Simulation summary

Task: estimate the PBE0-D3(BJ)//ωB97X-D3(BJ) result for Cl⁺ fragment ion production via e⁻ + HfCl3Br → HfCl2Br + Cl⁺ + 2e⁻ in the gas phase (remark: not checked against measurements).
Answer: thermodynamic energy threshold E_thr at 0 K 18.15 eV

Task: estimate the PBE0-D3(BJ)//ωB97X-D3(BJ) result for dissociative ionization of gaseous CO(OH)2 by electron impact to give HOCO + OH⁺ + 2 e⁻ (parent molecule: carbonic acid).
Answer: thermodynamic energy threshold E_thr at 0 K 17.70 eV

Q: What does PBE0-D3(BJ)//ωB97X-D3(BJ) give for Cl⁻ production by DEA to gas-phase ZrCl3(OSiH3) with ZrCl2(OSiH3) as the neutral fragment (remark: not checked against measurements)?
A: The thermodynamic energy threshold E_thr at 0 K is 1.43 eV.

Q: What does B2GP-PLYP-D3(BJ)//ωB97X-D3(BJ) give for F⁻ production by DEA to gas-phase InF(NH2)2 with In(NH2)2 as the neutral fragment (remark: not checked against measurements)?
A: The thermodynamic energy threshold E_thr at 0 K is 1.50 eV.

Task: estimate the PBE0-D3(BJ)//ωB97X-D3(BJ) result for the dissociative attachment of a free electron to SO2Br (gas phase, products SO2⁻ and Br) (remark: not checked against measurements).
Answer: thermodynamic energy threshold E_thr at 0 K -0.99 eV

Task: estimate the B2GP-PLYP-D3(BJ)//ωB97X-D3(BJ) result for Cl⁻ production by DEA to gas-phase InCl2(OH2) with InCl(OH2) as the neutral fragment (remark: not checked against measurements).
Answer: thermodynamic energy threshold E_thr at 0 K -1.53 eV

Task: estimate the B2GP-PLYP-D3(BJ)//ωB97X-D3(BJ) result for the gas-phase dissociative electron attachment e⁻ + AlMeCl → AlCl⁻ + CH3 (remark: not checked against measurements).
Answer: thermodynamic energy threshold E_thr at 0 K 1.34 eV

Task: estimate the CCSD(T)//ωB97X-D3(BJ) result for the dissociative attachment of a free electron to SiH3 (gas phase, products SiH2⁻ and H) (remark: not checked against measurements).
Answer: thermodynamic energy threshold E_thr at 0 K 1.86 eV

Q: What does CCSD(T)//ωB97X-D3(BJ) give for the dissociative attachment of a free electron to HfH3Cl (gas phase, products HfH3⁻ and Cl) (remark: not checked against measurements; a ground state's spin is unsure; spin-contaminated)?
A: The thermodynamic energy threshold E_thr at 0 K is 4.97 eV.

Task: estimate the CCSD(T)//ωB97X-D3(BJ) result for the gas-phase ion-pair formation e⁻ + CoBr2 → CoBr⁺ + Br⁻ + e⁻ (remark: not checked against measurements).
Answer: thermodynamic energy threshold E_thr at 0 K 8.97 eV

Q: What does ωB97M-V//ωB97X-D3(BJ) give for the dissociative attachment of a free electron to TaCl2I (gas phase, products TaCl2⁻ and I) (remark: not checked against measurements; a ground state's spin is unsure)?
A: The thermodynamic energy threshold E_thr at 0 K is 1.58 eV.

Q: What does B2GP-PLYP-D3(BJ)//ωB97X-D3(BJ) give for the gas-phase dissociative electron attachment e⁻ + InMe2(SH) → InMe2 + SH⁻ (remark: not checked against measurements)?
A: The thermodynamic energy threshold E_thr at 0 K is 1.21 eV.

Q: What does r2SCAN-D4//ωB97X-D3(BJ) give for F⁻ production by DEA to gas-phase C4F10 with CF3CFCF2CF3 as the neutral fragment (parent molecule: decafluorobutane) (remark: not checked against measurements)?
A: The thermodynamic energy threshold E_thr at 0 K is 1.45 eV.

Q: What does CCSD(T)//ωB97X-D3(BJ) give for the ionizing collision of an electron with a free PH molecule yielding P + H⁺ + 2e (remark: not checked against measurements)?
A: The thermodynamic energy threshold E_thr at 0 K is 16.59 eV.

Task: estimate the CCSD(T)//ωB97X-D3(BJ) result for the gas-phase ion-pair formation e⁻ + PH2(SiMe3) → PH2⁻ + SiMe3⁺ + e⁻ (remark: not checked against measurements).
Answer: thermodynamic energy threshold E_thr at 0 K 8.25 eV

Q: What does B2GP-PLYP-D3(BJ)//ωB97X-D3(BJ) give for the gas-phase dissociative electron attachment e⁻ + SiMe2(iPr) → SiMe2 + iPr⁻ (remark: not checked against measurements)?
A: The thermodynamic energy threshold E_thr at 0 K is 2.72 eV.

Task: estimate the PBE0-D3(BJ)//ωB97X-D3(BJ) result for F⁺ fragment ion production via e⁻ + HfF3(OH) → HfF2(OH) + F⁺ + 2e⁻ in the gas phase (remark: not checked against measurements).
Answer: thermodynamic energy threshold E_thr at 0 K 24.20 eV

Q: What does B2GP-PLYP-D3(BJ)//ωB97X-D3(BJ) give for the gas-phase dissociative electron attachment e⁻ + AlCl3(thf) → AlCl2(thf) + Cl⁻ (thf: tetrahydrofuran) (remark: not checked against measurements)?
A: The thermodynamic energy threshold E_thr at 0 K is 1.85 eV.

Task: estimate the B2GP-PLYP-D3(BJ)//ωB97X-D3(BJ) result for Cl⁻ formation via the gas-phase ion-pair process PdCl + e → Cl⁻ + Pd⁺ + e (remark: not checked against measurements).
Answer: thermodynamic energy threshold E_thr at 0 K 7.57 eV

Q: What does PBE0-D3(BJ)//ωB97X-D3(BJ) give for O⁻ production by DEA to gas-phase ClO3F with ClO2F as the neutral fragment (remark: not checked against measurements)?
A: The thermodynamic energy threshold E_thr at 0 K is 0.87 eV.

Q: What does ωB97M-V//ωB97X-D3(BJ) give for dissociative electron attachment to gas-phase NbS producing Nb⁻ and S (remark: not checked against measurements; an atom's spin-orbit lowering may be too small)?
A: The thermodynamic energy threshold E_thr at 0 K is 4.47 eV.

Task: estimate the B2GP-PLYP-D3(BJ)//ωB97X-D3(BJ) result for the dissociative attachment of a free electron to TeO2Cl (gas phase, products TeO2⁻ and Cl) (remark: not checked against measurements).
Answer: thermodynamic energy threshold E_thr at 0 K -1.25 eV

Q: What does ωB97M-V//ωB97X-D3(BJ) give for the gas-phase dissociative ionization e⁻ + HfMe(NMe2)2 → Hf(NMe2)2⁺ + CH3 + 2 e⁻ (remark: not checked against measurements)?
A: The thermodynamic energy threshold E_thr at 0 K is 8.79 eV.

Task: estimate the PBE0-D3(BJ)//ωB97X-D3(BJ) result for the gas-phase dissociative ionization e⁻ + AsCl2(OtBu) → AsCl(OtBu)⁺ + Cl + 2 e⁻ (remark: not checked against measurements).
Answer: thermodynamic energy threshold E_thr at 0 K 10.75 eV

Q: What does B2GP-PLYP-D3(BJ)//ωB97X-D3(BJ) give for the gas-phase ion-pair formation e⁻ + FeCp(SiH3)(CO) → FeCp(CO)⁺ + SiH3⁻ + e⁻ (remark: not checked against measurements; spin-contaminated; a ground state's spin is unsure)?
A: The thermodynamic energy threshold E_thr at 0 K is 8.21 eV.

Q: What does PBE0-D3(BJ)//ωB97X-D3(BJ) give for dissociative electron ionisation of an isolated TaHF2 molecule into TaHF⁺, atomic fluorine and 2 outgoing electrons (remark: not checked against measurements; a ground state's spin is unsure)?
A: The thermodynamic energy threshold E_thr at 0 K is 14.39 eV.

Task: estimate the ωB97M-V//ωB97X-D3(BJ) result for the gas-phase dissociative electron attachment e⁻ + GeH3(NEt2) → GeH3 + NEt2⁻ (remark: not checked against measurements).
Answer: thermodynamic energy threshold E_thr at 0 K 2.26 eV

Task: estimate the ωB97M-V//ωB97X-D3(BJ) result for the gas-phase dissociative ionization e⁻ + SiBrI2 → SiBrI + I⁺ + 2 e⁻ (remark: not checked against measurements).
Answer: thermodynamic energy threshold E_thr at 0 K 11.64 eV

Q: What does PBE0-D3(BJ)//ωB97X-D3(BJ) give for the gas-phase dissociative electron attachment e⁻ + GaMe2(CF3) → GaMe(CF3) + CH3⁻ (remark: not checked against measurements)?
A: The thermodynamic energy threshold E_thr at 0 K is 3.24 eV.

Task: estimate the PBE0-D3(BJ)//ωB97X-D3(BJ) result for the gas-phase dissociative ionization e⁻ + Zr(allyl)Cl3 → Zr(allyl)Cl2 + Cl⁺ + 2 e⁻ (remark: not checked against measurements).
Answer: thermodynamic energy threshold E_thr at 0 K 17.33 eV

Q: What does CCSD(T)//ωB97X-D3(BJ) give for O⁻ production by DEA to gas-phase VOBr with VBr as the neutral fragment (remark: not checked against measurements; some of this molecule's thresholds have a large triples correction)?
A: The thermodynamic energy threshold E_thr at 0 K is 5.39 eV.

Q: What does r2SCAN-D4//ωB97X-D3(BJ) give for the gas-phase dissociative ionization e⁻ + WCl5(SMe) → WCl5⁺ + SMe + 2 e⁻ (remark: not checked against measurements)?
A: The thermodynamic energy threshold E_thr at 0 K is 9.95 eV.